| Compound | System | Theory | Remark | Result |
|---|---|---|---|---|
| conversion of the ring species cyclo[CH₂CH₂CHCHCH₂CHCHCH]* to cyclo[CH₂CHCHCH₂CHCHCHCH]* with release of H* onto Rh(100) | - | RPBE//rev-vdW-DF2 | not checked against measurements | ΔE_rxn (species adsorbed separately) -0.40 eV |
| surface step Al(CH₃CH(CH₂)CH₃)* + H* → Al* + CH₃CH(CH₃)CH₃* on the Al-terminated Ni₂Al₃(101̄1) surface | - | optB88-vdW//rev-vdW-DF2 | this method puts whole depositions too far uphill | ΔE_rxn (species adsorbed separately) 0.19 eV |
| CHCHCH* dissociation into C₂H₂* and CH* on Ir(100) | - | RPBE//rev-vdW-DF2 | not checked against measurements | ΔE_rxn (species adsorbed separately) -0.61 eV |
| surface step SiIN(C(CH₃)(NCH₃))(CH₃)* → Me-amd* + SiI* on the Ni/Si-terminated NiSi(010) surface (axes b < a < c) | Me-amd: N,N'-dimethylacetamidinate | r²SCAN+rVV10//rev-vdW-DF2 | not checked against measurements | ΔE_rxn (species adsorbed separately) -0.61 eV |
| β-Si₃N₄(0001) substrate with reactive-site densities of 6.0 NH₂/nm² and 6.0 NH/nm² | reaction N-H* + TaCl5 → N-TaCl4* + HCl (first ligand exchange), 1.50 nm² cell | RPBE//r²SCAN+rVV10 | not checked against measurements; other bonds change too | energy of the separated products relative to the separated reactants 0.01 eV |
| the reaction Ru(hfac)2(CO)2* + O* → Ru(hfac)2(CO)* + CO2* on Ru(0001) | hfac: hexafluoroacetylacetonate | RPBE//rev-vdW-DF2 | this method puts whole depositions too far uphill | ΔE_rxn (species adsorbed separately) 0.13 eV |
| the reaction MoH2Cp2* → MoH2(Cp)* + (Cp)* on Mo(111) | - | rev-vdW-DF2 | this method puts whole depositions too far uphill; an adsorbate's ring lies on the surface, and has nearly left its metal | ΔE_rxn (species adsorbed separately) -0.50 eV |
| AlBr₂* → AlBr* + Br* on D0₂₃-ZrAl₃(110), Al-terminated | - | rev-vdW-DF2 | this method puts whole depositions too far uphill | ΔE_rxn (species adsorbed separately) 0.08 eV |
| a-Si₂N₂O | reaction Si-O + H2S → Si-SH + H-O of one molecule with one Si-O bond, at one 1.64 Å bond picked as typical, with the attacked Si bonded to 1 O and 3 N, and the leaving O to 2 Si at an angle of 133° to the bond | r²SCAN on r²SCAN+rVV10 geometries | the same calculation in r2SCAN+rVV10 missed its lab check on reaction energies; a learned potential made the glass; the attacked bond doesn't fully break | ΔE_rxn (vs. free molecule + empty glass, negative = favourable) 2.84 eV |
| step Ti(N(CH₃)₂)2(NH₃)Cl₂* → Ti(N(CH₃)₂)2(NH₃)Cl* + Cl* on the (100) facet of TiN with mixed N–Ti termination | - | rev-vdW-DF2 | this method puts whole depositions too far uphill | ΔE_rxn (species adsorbed separately) 1.00 eV |
| reaction SiH₃Cl* → SiH₃* + Cl* on Ru/Si-terminated CsCl-type RuSi(110) with 6.2 CO per nm² preadsorbed | 0.97 nm² cell | optB88-vdW//rev-vdW-DF2 | not checked against measurements; it may split as it lands; the surface itself rearranges | ΔE_rxn (species adsorbed separately) -0.12 eV |
| 3C-SiC(001)-2x1, H-covered except at the site | reaction SiH2(g) → SiH2* (addition to dangling bonds; one Si atom bonds to the bare site) at a bare Si atom, a neighbouring Si bears H, 1.52 nm² cell | ωB97M-V//r²SCAN+rVV10 | not checked against measurements; a structure isn't fully relaxed | overall reaction energy, from the separated reactants to the product -2.43 eV |
| ZnF₂(110) slab with one more ZnF₂ unit | ligand transfer F* + AlCl(CH3)2 → Cl* + AlF(CH3)2, which hands Cl to the added Zn atom (originally bonded to 5 F), 1.65 nm² cell | HSE06-D3(BJ)//r²SCAN+rVV10 | not checked against measurements; the product has a lower form | ΔE (separated reactants → separated products) -0.40 eV; desorption energy of the gaseous reaction product 2.07 eV |
| elementary step SiHBr₃* + * → SiHBr₂* + Br* on W(110) | - | rev-vdW-DF2 | not checked against measurements | ΔE_rxn (species adsorbed separately) -2.98 eV |
| elementary step CH₂NH* → CH₂N* + H* on the Al/Cu-terminated θ-CuAl₂(101) surface | - | r²SCAN+rVV10//rev-vdW-DF2 | not checked against measurements | ΔE_rxn (species adsorbed separately) -0.01 eV |
| a-Si:H with 10 at.% H (H₁₂Si₁₀₈ model) | reaction Si-H + HCl → Si-Cl + H2 of one molecule with one Si-H bond, at one 1.49 Å bond picked for a low transition state, with the attacked Si bonded to H at 1.49, Si at 2.40, Si at 2.44 and Si at 2.47 Å, and the leaving H to 1 Si | PBE0-D3(BJ) on r²SCAN+rVV10 geometries | the same calculation in r2SCAN+rVV10 missed its lab check on reaction energies; a learned potential made the glass; some cells of the glass have a lower form | reaction energy (relative to the gas-phase molecule and pristine glass, by-product in the gas phase, negative if exothermic) -0.61 eV |
| the reaction Cu(P(CH3)3)(Cp)* + O* → Cu(P(CH3)3)* + cyclo[CH(O)CHCHCHCH]* on Cu(111) | - | rev-vdW-DF2 | this method puts whole depositions too far uphill | ΔE_rxn (species adsorbed separately) 0.36 eV |
| scission of surface-bound SiH₃CH₃ into surface-bound CH₃ and SiH₃ on the Co/Si termination of CoSi₂(110) | - | r²SCAN+rVV10//rev-vdW-DF2 | not checked against measurements | ΔE_rxn (species adsorbed separately) -1.01 eV |
| otherwise hydrogen-terminated Ge(110) surface | reaction GeH3* + H* → GeH2* + H2(g) (elimination from an adsorbed fragment; the group's H leaves with the other site's H) at two bonded surface atoms (Ge-GeH3 and Ge-H), 1.36 nm² cell | r²SCAN+rVV10 | not checked against measurements | reaction energy to separated products at the most favorable site found 1.46 eV |
| the reaction CHC* → CH* + C* on Mo/Si-terminated tetragonal MoSi2(110) | - | r²SCAN+rVV10//rev-vdW-DF2 | not checked against measurements | ΔE_rxn (species adsorbed separately) -1.22 eV |
| amorphous SiO2 with 4.1 OH per nm² | reaction O-H* + O-GaCl2* → (O)2GaCl* + HCl (later ligand exchange; following O-H* + GaCl3 → O-GaCl2* + HCl; the grafted Ga is bonded to one O and one OH of the surface), 1.45 nm² cell | HSE06-D3(BJ)//r²SCAN+rVV10 with a ωB97M-V cluster correction | not checked against measurements; one patch of a glass that a learned potential made; other bonds change too | E(separated products) − E(initial state) 1.81 eV; energy of reaction to the adsorbed products, without desorption 1.19 eV; ΔE for desorption of the volatile product 0.61 eV |
| amorphous InGaZnO4 | reaction In-O + H2 → In-H + H-O of one molecule with one In-O bond, at one 2.19 Å bond picked as typical, with the attacked In bonded to 6 O, and the leaving O to 4 In at angles of 108°, 112° and 139° to the bond | rev-vdW-DF2 on r²SCAN+rVV10 geometries | the same calculation in r2SCAN+rVV10 missed its lab check on reaction energies; a learned potential made the glass; other bonds change too; the search is unsure in glasses with a metal; reducing the cations instead may be far more favourable | ΔE_rxn (vs. free molecule + empty glass, negative = favourable) 1.33 eV |
| the reaction CH2C(O)CHCHCHC* + O* → CH2C(O)CCHCHC* + OH* on Pt(111) | - | RPBE//rev-vdW-DF2 | not checked against measurements | ΔE_rxn (species adsorbed separately) -0.14 eV |
| the reaction Al(CH3CH(CH2)CH3)2(Cp)* → Al(CH3CH(CH2)CH3)(Cp)* + CH3CH(CH2)CH3* on Al/Ru-terminated RuAl(110) | - | rev-vdW-DF2 | this method puts whole depositions too far uphill; an adsorbate's ring lies on the surface, and has nearly left its metal | ΔE_rxn (species adsorbed separately) -0.18 eV |
| organosilicate glass (SiCOH) with CH3/Si = 1/3 (Si₃₀C₁₀O₅₅H₃₀ model) | reaction Si-O + H2S → Si-SH + H-O of one molecule with one Si-O bond, at one 1.63 Å bond picked for a low transition state, with the attacked Si bonded to 4 O, and the leaving O to 2 Si at an angle of 126° to the bond | PBE0-D3(BJ) on r²SCAN+rVV10 geometries | the same calculation in r2SCAN+rVV10 missed its lab check on reaction energies; the glass is a bond-switching model | ΔE_rxn (vs. free molecule + empty glass, negative = favourable) 0.46 eV |
| otherwise bare GaAs(110) | reaction H* + H* → H2(g) (recombinative desorption) at two top atoms that face each other across a trough (Ga-H and As-H), 1.35 nm² cell | ωB97M-V//r²SCAN+rVV10 | not checked against measurements | ΔE to the non-interacting products (reaction energy) -0.19 eV; ΔE(ads. products), pre-desorption reaction energy -0.30 eV; energy cost of desorbing the gaseous product from the surface 0.12 eV |
| a-Na₂Si₂O₅ | reaction Na-O + H2 → Na-H + H-O of one molecule with one Na-O bond, lowest found in a search over such bonds | r²SCAN+rVV10 | this method missed its lab check on reaction energies; a learned potential made the glass; the search is unsure in glasses with a metal; the attacked bond doesn't fully break | ΔE_rxn (vs. free molecule + empty glass, negative = favourable) 0.52 eV |
| a-GeSe | reaction Ge-Ge + H2O → Ge-OH + H-Ge of one molecule with one Ge-Ge bond, lowest found in a search over such bonds | r²SCAN on r²SCAN+rVV10 geometries | the same calculation in r2SCAN+rVV10 missed its lab check on reaction energies; a learned potential made the glass | ΔE_rxn (vs. free molecule + empty glass, negative = favourable) 0.30 eV |
| otherwise hydrogen-covered germanium (001)-(2×1) surface | reaction H* + Br* → HBr(g) (recombinative desorption) at neighbouring atoms of two dimers in one row (Ge-H and Sn-Br), 2.56 nm² cell | HSE06-D3(BJ)//r²SCAN+rVV10 with a ωB97M-V cluster correction | not checked against measurements | ΔE to the non-interacting products (reaction energy) 2.47 eV |
| the reaction Al(N(CH3)2)I2* → Al(N(CH3)2)I* + I* on Al/Cu-terminated η2-CuAl(001) (axes b < c < a) | - | optB88-vdW//rev-vdW-DF2 | this method puts whole depositions too far uphill | ΔE_rxn (species adsorbed separately) -0.19 eV |
| hydroxylated wurtzite ZnO(0001) with 5.6 bridging OH/nm² | reaction O-H* + O-Zn(OH)* → (O)2Zn* + H2O (condensation; following O-H* + ZnMe2 → O-ZnMe* + CH4 and then O-ZnMe* + H2O → O-Zn(OH)* + CH4; the grafted Zn is bonded to one O and one OH of the surface), 1.08 nm² cell | RPBE//r²SCAN+rVV10 | not checked against measurements; the polar slab has an unscreened field | reaction energy to separated products at the most favorable site found 1.31 eV |
| a-LaAlO₃ | reaction La-O + HCl → La-Cl + H-O of one molecule with one La-O bond, at one 2.7 Å bond picked as typical, with the attacked La bonded to 7 O, and the leaving O to 2 Al and 2 La at angles of 77°, 92° and 134° to the bond | PBE0-D3(BJ) on r²SCAN+rVV10 geometries | the same calculation in r2SCAN+rVV10 missed its lab check on reaction energies; a learned potential made the glass; other bonds change too; the search is unsure in glasses with a metal; the molecule falls apart with no barrier; the attacked bond doesn't fully break; includes a lasting rearrangement of the glass | ΔE_rxn (vs. free molecule + empty glass, negative = favourable) -0.38 eV |